First-principles data

At the G0W0@ωB97X-D3(BJ)//ωB97X-D3(BJ) level, gaseous Ir(Me-amd)(C2H4) (name: (N,N'-dimethylacetamidinato)(ethylene)iridium) (remark: not checked against measurements) shows a binding energy of occupied level 1 (counted from the highest, with levels of like energy grouped) of 6.5 eV, a binding energy of occupied level 2 (counted from the highest, with levels of like energy grouped) of 6.6 eV, a binding energy of occupied level 3 (counted from the highest, with levels of like energy grouped) of 7.6 eV, a binding energy of occupied level 4 (counted from the highest, with levels of like energy grouped) of 8.1 eV, a binding energy of occupied level 5 (counted from the highest, with levels of like energy grouped) of 8.9 eV and a binding energy of occupied level 6 (counted from the highest, with levels of like energy grouped) of 9.8 eV.

According to G0W0@ωB97X-D3(BJ)//ωB97X-D3(BJ), gaseous tmeda (name: tetramethylethylenediamine) has a binding energy of occupied level 1 (counted from the highest, with levels of like energy grouped) of 8.4 eV, a binding energy of occupied level 2 (counted from the highest, with levels of like energy grouped) of 8.5 eV, a binding energy of occupied level 3 (counted from the highest, with levels of like energy grouped) of 12.1 eV, a binding energy of occupied level 4 (counted from the highest, with levels of like energy grouped) of 12.7 eV, a binding energy of occupied level 5 (counted from the highest, with levels of like energy grouped) of 13.0 eV and a binding energy of occupied level 6 (counted from the highest, with levels of like energy grouped) of 13.7 eV.

According to G0W0@ωB97X-D3(BJ)//ωB97X-D3(BJ), gaseous CuF(OH) (name: fluoro(hydroxo)copper) (remark: not checked against measurements) has a binding energy of occupied level 1 (counted from the highest, with levels of like energy grouped) of 11.9 eV, a binding energy of occupied level 2 (counted from the highest, with levels of like energy grouped) of 12.2 eV, a binding energy of occupied level 3 (counted from the highest, with levels of like energy grouped) of 12.3 eV, a binding energy of occupied level 4 (counted from the highest, with levels of like energy grouped) of 12.4 eV, a binding energy of occupied level 5 (counted from the highest, with levels of like energy grouped) of 12.5 eV and a binding energy of occupied level 6 (counted from the highest, with levels of like energy grouped) of 12.8 eV.

At the G0W0@ωB97X-D3(BJ)//ωB97X-D3(BJ) level, gaseous Hf(NEt2) (name: (diethylamido)hafnium) (remark: not checked against measurements) shows a binding energy of occupied level 1 (counted from the highest, with levels of like energy grouped) of 5.7 eV, a binding energy of occupied level 2 (counted from the highest, with levels of like energy grouped) of 6.2 eV, a binding energy of occupied level 3 (counted from the highest, with levels of like energy grouped) of 6.8 eV, a binding energy of occupied level 4 (counted from the highest, with levels of like energy grouped) of 8.7 eV, a binding energy of occupied level 5 (counted from the highest, with levels of like energy grouped) of 11.0 eV and a binding energy of occupied level 6 (counted from the highest, with levels of like energy grouped) of 12.5 eV.

At the G0W0@ωB97X-D3(BJ)//ωB97X-D3(BJ) level, gaseous InH2(iPr) (name: dihydrido(isopropyl)indium) shows a binding energy of occupied level 1 (counted from the highest, with levels of like energy grouped) of 9.0 eV.

At the G0W0@ωB97X-D3(BJ)//ωB97X-D3(BJ) level, gaseous Cr(CO)5(CNMe) (name: pentacarbonyl(methyl isocyanide)chromium) (remark: not checked against measurements) shows a binding energy of occupied level 1 (counted from the highest, with levels of like energy grouped) of 7.4 eV, a binding energy of occupied level 2 (counted from the highest, with levels of like energy grouped) of 7.6 eV, a binding energy of occupied level 3 (counted from the highest, with levels of like energy grouped) of 12.9 eV, a binding energy of occupied level 4 (counted from the highest, with levels of like energy grouped) of 13.1 eV, a binding energy of occupied level 5 (counted from the highest, with levels of like energy grouped) of 13.7 eV and a binding energy of occupied level 6 (counted from the highest, with levels of like energy grouped) of 14.0 eV.

At the G0W0@ωB97X-D3(BJ)//ωB97X-D3(BJ) level, gaseous TiCl4(NCMe) (name: (acetonitrile)tetrachlorotitanium) (remark: not checked against measurements) shows a binding energy of occupied level 1 (counted from the highest, with levels of like energy grouped) of 10.7 eV, a binding energy of occupied level 2 (counted from the highest, with levels of like energy grouped) of 11.2 eV, a binding energy of occupied level 3 (counted from the highest, with levels of like energy grouped) of 11.2 eV, a binding energy of occupied level 4 (counted from the highest, with levels of like energy grouped) of 11.9 eV, a binding energy of occupied level 5 (counted from the highest, with levels of like energy grouped) of 12.3 eV and a binding energy of occupied level 6 (counted from the highest, with levels of like energy grouped) of 12.7 eV.

According to G0W0@ωB97X-D3(BJ)//ωB97X-D3(BJ), gaseous Ru(PhEt) (name: (ethylbenzene)ruthenium) (remark: not checked against measurements) has a binding energy of occupied level 1 (counted from the highest, with levels of like energy grouped) of 6.2 eV, a binding energy of occupied level 2 (counted from the highest, with levels of like energy grouped) of 6.6 eV, a binding energy of occupied level 3 (counted from the highest, with levels of like energy grouped) of 6.6 eV, a binding energy of occupied level 4 (counted from the highest, with levels of like energy grouped) of 7.4 eV, a binding energy of occupied level 5 (counted from the highest, with levels of like energy grouped) of 7.5 eV and a binding energy of occupied level 6 (counted from the highest, with levels of like energy grouped) of 9.8 eV.

According to G0W0@ωB97X-D3(BJ)//ωB97X-D3(BJ), gaseous RuMeCl2 (name: dichloro(methyl)ruthenium) (remark: not checked against measurements) has a binding energy of occupied level 1 (counted from the highest, with levels of like energy grouped) of 9.5 eV, a binding energy of occupied level 2 (counted from the highest, with levels of like energy grouped) of 10.2 eV, a binding energy of occupied level 3 (counted from the highest, with levels of like energy grouped) of 10.6 eV, a binding energy of occupied level 4 (counted from the highest, with levels of like energy grouped) of 10.9 eV, a binding energy of occupied level 5 (counted from the highest, with levels of like energy grouped) of 11.5 eV and a binding energy of occupied level 6 (counted from the highest, with levels of like energy grouped) of 11.5 eV.

According to G0W0@ωB97X-D3(BJ)//ωB97X-D3(BJ), gaseous BF (name: boron monofluoride) has a binding energy of occupied level 1 (counted from the highest, with levels of like energy grouped) of 11.1 eV and a binding energy of occupied level 2 (counted from the highest, with levels of like energy grouped) of 18.6 eV.

At the G0W0@ωB97X-D3(BJ)//ωB97X-D3(BJ) level, gaseous GeHMe3 (name: trimethylgermane) shows a binding energy of occupied level 1 (counted from the highest, with levels of like energy grouped) of 10.7 eV, a binding energy of occupied level 2 (counted from the highest, with levels of like energy grouped) of 11.2 eV, a binding energy of occupied level 3 (counted from the highest, with levels of like energy grouped) of 13.9 eV, a binding energy of occupied level 4 (counted from the highest, with levels of like energy grouped) of 14.4 eV and a binding energy of occupied level 5 (counted from the highest, with levels of like energy grouped) of 16.7 eV.

According to G0W0@ωB97X-D3(BJ)//ωB97X-D3(BJ), gaseous Fe(CO)4(N2) (name: tetracarbonyl(dinitrogen)iron) (remark: not checked against measurements) has a binding energy of occupied level 1 (counted from the highest, with levels of like energy grouped) of 8.0 eV, a binding energy of occupied level 2 (counted from the highest, with levels of like energy grouped) of 9.4 eV, a binding energy of occupied level 3 (counted from the highest, with levels of like energy grouped) of 14.7 eV, a binding energy of occupied level 4 (counted from the highest, with levels of like energy grouped) of 15.5 eV, a binding energy of occupied level 5 (counted from the highest, with levels of like energy grouped) of 15.8 eV and a binding energy of occupied level 6 (counted from the highest, with levels of like energy grouped) of 16.5 eV.

According to G0W0@ωB97X-D3(BJ)//ωB97X-D3(BJ), gaseous InEt2 (name: diethylindium) (remark: not checked against measurements) has a binding energy of occupied level 1 (counted from the highest, with levels of like energy grouped) of 6.8 eV, a binding energy of occupied level 2 (counted from the highest, with levels of like energy grouped) of 8.3 eV, a binding energy of occupied level 3 (counted from the highest, with levels of like energy grouped) of 8.9 eV, a binding energy of occupied level 4 (counted from the highest, with levels of like energy grouped) of 11.3 eV, a binding energy of occupied level 5 (counted from the highest, with levels of like energy grouped) of 11.9 eV and a binding energy of occupied level 6 (counted from the highest, with levels of like energy grouped) of 12.3 eV.

According to G0W0@ωB97X-D3(BJ)//ωB97X-D3(BJ), gaseous RhCp(NMe3) (name: (cyclopentadienyl)(trimethylamine)rhodium) (remark: not checked against measurements) has a binding energy of occupied level 1 (counted from the highest, with levels of like energy grouped) of 5.8 eV, a binding energy of occupied level 2 (counted from the highest, with levels of like energy grouped) of 6.0 eV, a binding energy of occupied level 3 (counted from the highest, with levels of like energy grouped) of 6.6 eV, a binding energy of occupied level 4 (counted from the highest, with levels of like energy grouped) of 7.0 eV, a binding energy of occupied level 5 (counted from the highest, with levels of like energy grouped) of 7.5 eV and a binding energy of occupied level 6 (counted from the highest, with levels of like energy grouped) of 7.6 eV.

According to G0W0@ωB97X-D3(BJ)//ωB97X-D3(BJ), gaseous SbCl2(NiPr2) (name: dichloro(diisopropylamido)antimony) has a binding energy of occupied level 1 (counted from the highest, with levels of like energy grouped) of 8.6 eV.

According to G0W0@ωB97X-D3(BJ)//ωB97X-D3(BJ), gaseous WOI2 (name: diiodooxotungsten) (remark: not checked against measurements) has a binding energy of occupied level 1 (counted from the highest, with levels of like energy grouped) of 8.3 eV, a binding energy of occupied level 2 (counted from the highest, with levels of like energy grouped) of 9.6 eV, a binding energy of occupied level 3 (counted from the highest, with levels of like energy grouped) of 10.2 eV, a binding energy of occupied level 4 (counted from the highest, with levels of like energy grouped) of 10.5 eV, a binding energy of occupied level 5 (counted from the highest, with levels of like energy grouped) of 10.7 eV and a binding energy of occupied level 6 (counted from the highest, with levels of like energy grouped) of 10.7 eV.

According to G0W0@ωB97X-D3(BJ)//ωB97X-D3(BJ), gaseous MoO(OH) (name: hydroxooxomolybdenum) (remark: not checked against measurements) has a binding energy of occupied level 1 (counted from the highest, with levels of like energy grouped) of 8.1 eV, a binding energy of occupied level 2 (counted from the highest, with levels of like energy grouped) of 9.5 eV, a binding energy of occupied level 3 (counted from the highest, with levels of like energy grouped) of 12.1 eV, a binding energy of occupied level 4 (counted from the highest, with levels of like energy grouped) of 12.3 eV, a binding energy of occupied level 5 (counted from the highest, with levels of like energy grouped) of 12.4 eV and a binding energy of occupied level 6 (counted from the highest, with levels of like energy grouped) of 12.8 eV.

At the G0W0@ωB97X-D3(BJ)//ωB97X-D3(BJ) level, gaseous TaCl4(NHMe) (name: tetrachloro(methylamido)tantalum) (remark: not checked against measurements) shows a binding energy of occupied level 1 (counted from the highest, with levels of like energy grouped) of 10.4 eV, a binding energy of occupied level 2 (counted from the highest, with levels of like energy grouped) of 11.1 eV, a binding energy of occupied level 3 (counted from the highest, with levels of like energy grouped) of 11.3 eV, a binding energy of occupied level 4 (counted from the highest, with levels of like energy grouped) of 11.6 eV, a binding energy of occupied level 5 (counted from the highest, with levels of like energy grouped) of 12.2 eV and a binding energy of occupied level 6 (counted from the highest, with levels of like energy grouped) of 12.5 eV.

At the G0W0@ωB97X-D3(BJ)//ωB97X-D3(BJ) level, gaseous Co(OAc)3 (name: tris(acetato)cobalt) (remark: not checked against measurements) shows a binding energy of occupied level 1 (counted from the highest, with levels of like energy grouped) of 10.3 eV, a binding energy of occupied level 2 (counted from the highest, with levels of like energy grouped) of 10.7 eV, a binding energy of occupied level 3 (counted from the highest, with levels of like energy grouped) of 11.0 eV, a binding energy of occupied level 4 (counted from the highest, with levels of like energy grouped) of 11.3 eV, a binding energy of occupied level 5 (counted from the highest, with levels of like energy grouped) of 11.3 eV and a binding energy of occupied level 6 (counted from the highest, with levels of like energy grouped) of 12.0 eV.

At the G0W0@ωB97X-D3(BJ)//ωB97X-D3(BJ) level, gaseous Co(CO)2(NO)(N2) (name: dicarbonyl(dinitrogen)(nitrosyl)cobalt) (remark: not checked against measurements; spin-contaminated) shows a binding energy of occupied level 1 (counted from the highest, with levels of like energy grouped) of 8.1 eV, a binding energy of occupied level 2 (counted from the highest, with levels of like energy grouped) of 8.2 eV, a binding energy of occupied level 3 (counted from the highest, with levels of like energy grouped) of 8.9 eV, a binding energy of occupied level 4 (counted from the highest, with levels of like energy grouped) of 9.1 eV, a binding energy of occupied level 5 (counted from the highest, with levels of like energy grouped) of 9.2 eV and a binding energy of occupied level 6 (counted from the highest, with levels of like energy grouped) of 9.9 eV.

At the G0W0@ωB97X-D3(BJ)//ωB97X-D3(BJ) level, gaseous Si(nBu)F2 (name: butyldifluorosilicon) (remark: not checked against measurements) shows a binding energy of occupied level 1 (counted from the highest, with levels of like energy grouped) of 8.8 eV, a binding energy of occupied level 2 (counted from the highest, with levels of like energy grouped) of 11.8 eV, a binding energy of occupied level 3 (counted from the highest, with levels of like energy grouped) of 12.3 eV, a binding energy of occupied level 4 (counted from the highest, with levels of like energy grouped) of 12.3 eV, a binding energy of occupied level 5 (counted from the highest, with levels of like energy grouped) of 12.5 eV and a binding energy of occupied level 6 (counted from the highest, with levels of like energy grouped) of 12.7 eV.

According to G0W0@ωB97X-D3(BJ)//ωB97X-D3(BJ), gaseous RhMeF (name: fluoro(methyl)rhodium) (remark: not checked against measurements) has a binding energy of occupied level 1 (counted from the highest, with levels of like energy grouped) of 9.2 eV, a binding energy of occupied level 2 (counted from the highest, with levels of like energy grouped) of 9.5 eV, a binding energy of occupied level 3 (counted from the highest, with levels of like energy grouped) of 9.6 eV, a binding energy of occupied level 4 (counted from the highest, with levels of like energy grouped) of 9.9 eV, a binding energy of occupied level 5 (counted from the highest, with levels of like energy grouped) of 10.0 eV and a binding energy of occupied level 6 (counted from the highest, with levels of like energy grouped) of 11.6 eV.

At the G0W0@ωB97X-D3(BJ)//ωB97X-D3(BJ) level, gaseous InHF (name: fluorohydridoindium) (remark: not checked against measurements) shows a binding energy of occupied level 1 (counted from the highest, with levels of like energy grouped) of 8.8 eV, a binding energy of occupied level 2 (counted from the highest, with levels of like energy grouped) of 11.8 eV, a binding energy of occupied level 3 (counted from the highest, with levels of like energy grouped) of 12.6 eV, a binding energy of occupied level 4 (counted from the highest, with levels of like energy grouped) of 13.0 eV, a binding energy of occupied level 5 (counted from the highest, with levels of like energy grouped) of 13.3 eV and a binding energy of occupied level 6 (counted from the highest, with levels of like energy grouped) of 14.5 eV.

At the G0W0@ωB97X-D3(BJ)//ωB97X-D3(BJ) level, gaseous Hf(OMe)3 (name: trimethoxohafnium) (remark: not checked against measurements) shows a binding energy of occupied level 1 (counted from the highest, with levels of like energy grouped) of 6.2 eV, a binding energy of occupied level 2 (counted from the highest, with levels of like energy grouped) of 10.3 eV, a binding energy of occupied level 3 (counted from the highest, with levels of like energy grouped) of 10.8 eV, a binding energy of occupied level 4 (counted from the highest, with levels of like energy grouped) of 15.0 eV, a binding energy of occupied level 5 (counted from the highest, with levels of like energy grouped) of 15.3 eV and a binding energy of occupied level 6 (counted from the highest, with levels of like energy grouped) of 15.4 eV.

According to G0W0@ωB97X-D3(BJ)//ωB97X-D3(BJ), gaseous Se(OH) (name: hydroxoselenium) (remark: not checked against measurements) has a binding energy of occupied level 1 (counted from the highest, with levels of like energy grouped) of 9.2 eV, a binding energy of occupied level 2 (counted from the highest, with levels of like energy grouped) of 9.6 eV, a binding energy of occupied level 3 (counted from the highest, with levels of like energy grouped) of 10.0 eV, a binding energy of occupied level 4 (counted from the highest, with levels of like energy grouped) of 13.0 eV, a binding energy of occupied level 5 (counted from the highest, with levels of like energy grouped) of 14.1 eV and a binding energy of occupied level 6 (counted from the highest, with levels of like energy grouped) of 14.3 eV.

According to G0W0@ωB97X-D3(BJ)//ωB97X-D3(BJ), gaseous PhEt (name: ethylbenzene) has a binding energy of occupied level 1 (counted from the highest, with levels of like energy grouped) of 8.9 eV, a binding energy of occupied level 2 (counted from the highest, with levels of like energy grouped) of 9.1 eV, a binding energy of occupied level 3 (counted from the highest, with levels of like energy grouped) of 11.9 eV, a binding energy of occupied level 4 (counted from the highest, with levels of like energy grouped) of 12.3 eV, a binding energy of occupied level 5 (counted from the highest, with levels of like energy grouped) of 12.6 eV and a binding energy of occupied level 6 (counted from the highest, with levels of like energy grouped) of 13.1 eV.

According to G0W0@ωB97X-D3(BJ)//ωB97X-D3(BJ), gaseous SbMe2(OiPr) (name: isopropoxodimethylantimony) has a binding energy of occupied level 1 (counted from the highest, with levels of like energy grouped) of 8.7 eV.

At the G0W0@ωB97X-D3(BJ)//ωB97X-D3(BJ) level, gaseous MnH(CO)4 (name: tetracarbonylhydridomanganese) (remark: not checked against measurements) shows a binding energy of occupied level 1 (counted from the highest, with levels of like energy grouped) of 8.6 eV, a binding energy of occupied level 2 (counted from the highest, with levels of like energy grouped) of 8.9 eV, a binding energy of occupied level 3 (counted from the highest, with levels of like energy grouped) of 10.4 eV, a binding energy of occupied level 4 (counted from the highest, with levels of like energy grouped) of 14.5 eV, a binding energy of occupied level 5 (counted from the highest, with levels of like energy grouped) of 14.8 eV and a binding energy of occupied level 6 (counted from the highest, with levels of like energy grouped) of 15.9 eV.

At the G0W0@ωB97X-D3(BJ)//ωB97X-D3(BJ) level, gaseous CuCl(NH3) (name: amminechlorocopper) (remark: not checked against measurements) shows a binding energy of occupied level 1 (counted from the highest, with levels of like energy grouped) of 8.9 eV, a binding energy of occupied level 2 (counted from the highest, with levels of like energy grouped) of 9.0 eV, a binding energy of occupied level 3 (counted from the highest, with levels of like energy grouped) of 9.9 eV, a binding energy of occupied level 4 (counted from the highest, with levels of like energy grouped) of 10.6 eV, a binding energy of occupied level 5 (counted from the highest, with levels of like energy grouped) of 11.0 eV and a binding energy of occupied level 6 (counted from the highest, with levels of like energy grouped) of 15.0 eV.

According to G0W0@ωB97X-D3(BJ)//ωB97X-D3(BJ), gaseous GaH(NEtMe) (name: (ethylmethylamido)hydridogallium) (remark: not checked against measurements) has a binding energy of occupied level 1 (counted from the highest, with levels of like energy grouped) of 7.7 eV, a binding energy of occupied level 2 (counted from the highest, with levels of like energy grouped) of 8.4 eV, a binding energy of occupied level 3 (counted from the highest, with levels of like energy grouped) of 10.9 eV, a binding energy of occupied level 4 (counted from the highest, with levels of like energy grouped) of 11.4 eV, a binding energy of occupied level 5 (counted from the highest, with levels of like energy grouped) of 12.6 eV and a binding energy of occupied level 6 (counted from the highest, with levels of like energy grouped) of 12.7 eV.

At the G0W0@ωB97X-D3(BJ)//ωB97X-D3(BJ) level, gaseous MoCl4(thf)2 (name: tetrachlorobis(tetrahydrofuran)molybdenum) (remark: not checked against measurements) shows a binding energy of occupied level 1 (counted from the highest, with levels of like energy grouped) of 7.9 eV, a binding energy of occupied level 2 (counted from the highest, with levels of like energy grouped) of 8.3 eV, a binding energy of occupied level 3 (counted from the highest, with levels of like energy grouped) of 9.3 eV, a binding energy of occupied level 4 (counted from the highest, with levels of like energy grouped) of 9.6 eV, a binding energy of occupied level 5 (counted from the highest, with levels of like energy grouped) of 10.0 eV and a binding energy of occupied level 6 (counted from the highest, with levels of like energy grouped) of 10.1 eV.

At the G0W0@ωB97X-D3(BJ)//ωB97X-D3(BJ) level, gaseous Co(EtCp)2 (name: bis(ethylcyclopentadienyl)cobalt) (remark: not checked against measurements) shows a binding energy of occupied level 1 (counted from the highest, with levels of like energy grouped) of 5.6 eV, a binding energy of occupied level 2 (counted from the highest, with levels of like energy grouped) of 6.9 eV, a binding energy of occupied level 3 (counted from the highest, with levels of like energy grouped) of 7.6 eV, a binding energy of occupied level 4 (counted from the highest, with levels of like energy grouped) of 7.9 eV, a binding energy of occupied level 5 (counted from the highest, with levels of like energy grouped) of 8.2 eV and a binding energy of occupied level 6 (counted from the highest, with levels of like energy grouped) of 8.3 eV.